Task: estimate the DFT (PBEsol) result for C on O's site in beta-Ga2O3 (space group C2/m) (threefold (two tetrahedral Ga neighbors) O site, charge -1, 1 unpaired electron).
Answer: C self-force constant along the softest principal axis 4.4 eV/Å², middle eigenvalue of the on-site force-constant matrix of C 27.6 eV/Å² and on-site force constant of C along the stiffest direction 30.8 eV/Å²